LaO in Fddd, No. 70 | r²SCAN+rVV10 | atomic volume: 25.0 Å3/atom
AuSc₃ in Immm, No. 71 | r2SCAN | bulk resistivity times mean free path along the axis where the product is largest: 25.0 ×10⁻¹⁶ Ω m²
AgAu₂Ba₆Rh in R3, No. 146 | r2SCAN | calculated fundamental gap including spin–orbit effects: 0.00 eV
BiCs₃ in Fm3̄m, No. 225 | r²SCAN+rVV10 shifted to the HSE06 gap | direct-transition absorption coefficient α(589 nm): 26 per μm | ideal solar cell efficiency for a 0.5 μm thick absorber with direct absorption only: 19.3 %